First-principles data

When ScMnRh<sub>2</sub> in P4/mmm is calculated with r²SCAN, the real part ε<sub>1</sub> of the complex permittivity for 633 nm light is -1.6 and the ε<sub>2</sub> at 633 nm is 16.
When ordered In<sub>0.875</sub>Al<sub>0.125</sub>Sb in F-43m is calculated with r²SCAN+rVV10, the NN Al–Sb separation is 2.71 Å and the NN In–Sb separation is 2.80 Å.
We ran r²SCAN on Sc3NiZn in Cmcm and found that its mean Bader atomic volume of scandium is 14.2 Å³, its mean Bader atomic volume of nickel is 24.9 Å³ and its mean Bader atomic volume of zinc is 24.1 Å³.
When ScInTeO<sub>6</sub> in P312 is calculated with r²SCAN, the ⟨q<sub>Bader</sub>⟩(Sc) is 2.20 e, the ⟨q<sub>Bader</sub>⟩(In) is 1.99 e, the ⟨q<sub>Bader</sub>⟩(Te) is 3.43 e and the ⟨q<sub>Bader</sub>⟩(O) is -1.27 e.
When BiVO<sub>3</sub>F in P2<sub>1</sub>/c is calculated with r²SCAN+U shifted to the HSE06 gap, the b-axis refractive index at 589 nm is 2.05, the index of refraction at 589 nm for light polarized 36° from the c-axis is 2.09 and the index of refraction at 54° to the a-axis for a wavelength of 589 nm is 2.23.
We ran r²SCAN on Dy4Ir7Ge6 in Im-3m and found that its imaginary part of the dielectric constant due to interband transitions at 3 eV is 18 and its imaginary part of the dielectric constant due to interband transitions at 5 eV is 11.
When C<sub>19</sub>H<sub>24</sub>Cl<sub>2</sub>N<sub>2</sub>O<sub>9</sub> in P1 is calculated with r²SCAN+rVV10, the NN H–O separation is 0.97 Å, the NN H–N separation is 1.03 Å, the NN C–H separation is 1.08 Å, the distance between nearest carbon atoms is 1.33 Å, the NN C–N separation is 1.33 Å and the NN O–Cl separation is 1.44 Å.
When BaSr<sub>2</sub>Ag<sub>6</sub> in P6/mmm is calculated with r²SCAN, the Ba 5d partial density of states at the Fermi level per eV per Ba atom is 0.50, the Sr 4d partial density of states at the Fermi level per eV per Sr atom is 0.43 and the Ag 4d partial density of states at the Fermi level per eV per Ag atom is 0.025.
We ran r²SCAN+rVV10 shifted to the HSE06 gap on CaMgIn<sub>2</sub>Cl<sub>6</sub> in R-3 and found that its zero-frequency electronic refractive index is 1.93, its ε<sub>∞</sub> is 3.73, its n(589 nm) is 1.99, its Δn (long-wavelength limit) is 0.009, its Δn at 589 nm is 0.006 and its Abbe number V<sub>d</sub> is 21.
When AgAu<sub>8</sub>Zn<sub>2</sub> in C2/m is calculated with r²SCAN, the modulus of elasticity in shear is 21.9 GPa, the Young's modulus is 62.5 GPa, the Poisson's ratio is 0.42, the mass per unit volume is 16.2 g/cm^3, the bulk modulus of elasticity is 138 GPa and the universal anisotropy index A^U is 1.3.
When PaTlS₃ in R3̄, No. 148 is calculated with r²SCAN+rVV10, the calculated smallest direct gap including spin–orbit coupling (SOC) is 1.04 eV.
We ran r²SCAN on copper germanate in P-1 and found that its magnetic moment is 0.0 μB per atom.
We ran r²SCAN on BaGeN<sub>2</sub> in I-42d and found that its electron effective mass m<sub>n</sub>* (density of states) is 3.2 m_0, its effective density of states in the conduction band at 300 K is 1.4e+20 cm⁻³, its energy of the next conduction band above the lowest one is 0.00 eV, its effective mass (holes) is 1.3 m_0, its hole DOS effective mass is 3.0 m_0 and its N<sub>v</sub> at 300 K is 1.3e+20 cm⁻³.
When Cu<sub>9</sub>SbAs<sub>2</sub>S<sub>12</sub> in I-42m is calculated with r²SCAN, the elastic constant C<sub>11</sub> is 108 GPa, the elastic constant C<sub>12</sub> is 65.6 GPa, the elastic constant C<sub>13</sub> is 66.6 GPa, the elastic constant C<sub>33</sub> is 107 GPa, the elastic constant C<sub>44</sub> is 46.5 GPa and the elastic constant C<sub>66</sub> is 46.6 GPa.
When ScHf2Zr3N6 in C2/m is calculated with r²SCAN, the bulk resistivity times mean free path along the axis where the product is largest is 12.8 ×10⁻¹⁶ Ω m².
When RbAlBr<sub>4</sub> in Pnma is calculated with r²SCAN+rVV10, the V/N is 35 Å³ per atom.
When CsGe<sub>2</sub>Cl<sub>5</sub> in I4/mcm is calculated with r²SCAN+rVV10, the mean Bader atomic volume of cesium is 35.8 Å³, the mean Bader atomic volume of germanium is 18.7 Å³ and the mean Bader atomic volume of chlorine is 30.8 Å³.
When AgGa<sub>4</sub>Al in C2/c is calculated with r²SCAN, the reflectance at a wavelength of 450 nm is 83 %, the reflectance at a wavelength of 550 nm is 84 %, the reflectance at a wavelength of 633 nm is 83 % and the reflectance at a wavelength of 650 nm is 83 %.
When BaCu2RhF8 in C2/m is calculated with r²SCAN, the magnetic moment is 0.1 μB per atom.
We ran r²SCAN shifted to the HSE06 gap + SOC on CaCdI<sub>4</sub> in C2/m and found that its threshold energy for direct absorption of 1 per micrometer is 3.11 eV, its calculated absorption onset energy minus bandgap is 0.09 eV, its threshold energy for direct absorption of 10 per micrometer is 3.87 eV, its direct-transition absorption coefficient α(589 nm) is 0.00 per μm and its limiting efficiency of a 0.5-micrometre-thick solar cell based on the direct absorption spectrum is 3.5 %.
When Y<sub>2</sub>CoSn<sub>3</sub> in Cm is calculated with r²SCAN, the NN Co–Sn separation is 2.50 Å, the NN Y–Co separation is 2.94 Å and the NN Y–Sn separation is 3.08 Å.
When PdTe<sub>2</sub>Se<sub>4</sub>I<sub>2</sub> in P-1 is calculated with r²SCAN+rVV10, the V/N is 31 Å³ per atom.
We ran r²SCAN on CaIr2In3 in Cmcm and found that its calculated E<sub>g</sub> (with SOC) is 0.00 eV.
We ran r²SCAN+rVV10 on C20H20N2O8Zn in P-1 and found that its effective mass of holes at 26° to the ac-plane normal is 21 m_0 and its effective hole mass 12° away from the [01−1] direction is 44 m_0.